crystal	method	remark	thermochemical threshold energy at 0 K [eV]
ZrH3 + Cl⁺ + 2e⁻ channel in the electron ionization of gas-phase ZrH3Cl	CCSD(T)//ωB97X-D3(BJ)	not checked against measurements	18.20
gas-phase DEA channel IrCl(CO)3 + e⁻ → IrCl(CO)2⁻ + CO	PBE0-D3(BJ)//ωB97X-D3(BJ)	not checked against measurements	-0.51
gas-phase ion-pair formation e⁻ + SiMeBr3 → SiBr3⁻ + CH3⁺ + e⁻	ωB97M-V//ωB97X-D3(BJ)	not checked against measurements	10.44
gas-phase ion-pair formation e⁻ + YCl3(OMe2) → YCl2(OMe2)⁺ + Cl⁻ + e⁻	r2SCAN-D4//ωB97X-D3(BJ)	not checked against measurements	7.46
the gas-phase dissociative ionization e⁻ + RuO3 → RuO2 + O⁺ + 2 e⁻	r2SCAN-D4//ωB97X-D3(BJ)	not checked against measurements	18.72
gas-phase dissociative electron attachment e⁻ + SiMe(vinyl) → SiMe⁻ + C2H3	ωB97M-V//ωB97X-D3(BJ)	not checked against measurements	3.00
reaction AsOF2(g) + e⁻ → AsOF⁺(g) + F(g) + 2e⁻	B2GP-PLYP-D3(BJ)//ωB97X-D3(BJ)	not checked against measurements	13.62
gas-phase dissociative electron attachment e⁻ + SeCl(NHMe) → SeCl⁻ + NHMe	B2GP-PLYP-D3(BJ)//ωB97X-D3(BJ)	not checked against measurements	0.11
gas-phase dissociative electron attachment e⁻ + Rh(allyl)3 → Rh(allyl)2 + allyl⁻	B2GP-PLYP-D3(BJ)//ωB97X-D3(BJ)	not checked against measurements	2.00
gas-phase dissociative ionization e⁻ + InMe(nBu) → InMe⁺ + nBu + 2 e⁻	ωB97M-V//ωB97X-D3(BJ)	not checked against measurements	8.34
gas-phase dissociative ionization e⁻ + Ta(NtBu)(NEtMe)3 → Ta(NtBu)(NEtMe)2⁺ (rearranged) + NEtMe + 2 e⁻	B2GP-PLYP-D3(BJ)//ωB97X-D3(BJ)	not checked against measurements	9.55
MgH⁺ + NH2 + 2e⁻ channel in electron ionization of gas-phase MgH(NH2)	r2SCAN-D4//ωB97X-D3(BJ)	not checked against measurements	10.47